{"formula": "bismuthyl fluoride", "sg": "R3̄m", "xc": "WC", "remark": "doubtful: it includes the strain energy of another functional's geometry", "energy relative to the P4/nmm structure [meV/atom]": 13.22}
{"formula": "WS3", "sg": "P4/mbm", "xc": "vdW-DF-C09", "remark": "doubtful: it includes the strain energy of another functional's geometry", "energy relative to the P4/nmm structure [meV/atom]": -68.09}
{"formula": "FeSe", "sg": "P63/mmc", "xc": "DFT-LDA", "remark": "doubtful: it includes the strain energy of another functional's geometry", "energy relative to the P4/nmm structure [meV/atom]": 96.35}
{"formula": "Fe1 Ni1", "sg": "P4/nmm", "case": "input geometry: Cmme, No. 67", "xc": "DFT-LDA", "remark": "doubtful: it includes the strain energy of another functional's geometry", "energy relative to the P4/nmm structure [meV/atom]": 0.36}
{"formula": "Pb2 S1 Se1", "sg": "P4/nmm", "case": "initial space group: Pmn21", "xc": "GGA-PBEsol", "remark": "doubtful: it includes the strain energy of another functional's geometry", "energy relative to the P4/nmm structure [meV/atom]": -1.66}
{"formula": "WO3", "sg": "Pm-3m", "xc": "WC", "remark": "doubtful: it includes the strain energy of another functional's geometry", "energy relative to the P4/nmm structure [meV/atom]": 21.43}
{"formula": "AgI", "sg": "Fm-3m", "xc": "GFN1-xTB (tight binding)", "energy relative to the P4/nmm structure [meV/atom]": -31.02}
{"formula": "Ag1 Zr1", "sg": "R3̄m", "xc": "TPSS", "remark": "doubtful: it includes the strain energy of another functional's geometry", "energy relative to the P4/nmm structure [meV/atom]": 234.1}
{"formula": "Cd2SeTe", "sg": "R-3m", "xc": "TPSS", "remark": "doubtful: it includes the strain energy of another functional's geometry", "energy relative to the P4/nmm structure [meV/atom]": -3.63}
{"formula": "copper monoxide", "sg": "Cmce", "xc": "rev-vdW-DF2", "energy relative to the P4/nmm structure [meV/atom]": -32.74}